First-principles data

- NbWO4 [I-4m2], +2.25% uniaxial strain along [100], other dimensions held: DFT-LDA density of electronic states g(E) within roughly 0.2 eV on either side of the Fermi level 0.238 states/eV per atom, E_strain 12.22 meV atom⁻¹, σ_uniaxial (tensile > 0) 15.82 GPa
- cubic strontium cobaltate: PBEsol+U density of electronic states g(E) within roughly 0.2 eV on either side of the Fermi level 0.550 states/eV per atom, spin polarization near the Fermi level -60.56 %, maximum site-projected spin moment 2.497 μB; vs measured: ordered moment = 2.1 μB (cubic perovskite, polycrystal, for Co, electrochemical synthesis)
- PbGaCa₂ [Amm2, orthorhombic]: PBE+D3(BJ) density of electronic states g(E) within roughly 0.2 eV on either side of the Fermi level 0.328 states/eV per atom, average electron speed at the Fermi level 4.404 10⁵ m/s
- CuIr [P-6m2, hexagonal], in the CoCu lattice: r2SCAN meta-GGA density of electronic states g(E) within roughly 0.2 eV on either side of the Fermi level 0.821 states/eV per atom, average electron speed at the Fermi level 4.327 10⁵ m/s
- In₂AgIrBa [I4mm, tetragonal], +0.5% [110] uniaxial strain: GGA-PBEsol density of electronic states g(E) within roughly 0.2 eV on either side of the Fermi level 0.582 states/eV per atom, E_strain 0.042 meV atom⁻¹, σ_uniaxial (tensile > 0) 0.188 GPa
- RuCu [P4/mmm]: MS2 density of electronic states g(E) within roughly 0.2 eV on either side of the Fermi level 1.286 states/eV per atom, average electron speed at the Fermi level 3.814 10⁵ m/s
- TiNbO₄ [Cmmm, orthorhombic]: LAK density of electronic states g(E) within roughly 0.2 eV on either side of the Fermi level 0.568 states/eV per atom
- Sc₂PCl [Fmmm, orthorhombic], under 9 GPa: DFT-LDA density of electronic states g(E) within roughly 0.2 eV on either side of the Fermi level 0.543 states/eV per atom